Q: What does r2SCAN meta-GGA give for MnFe₂Ru [F-43m]?
A: The net magnetization is 0.00 μ_B/atom.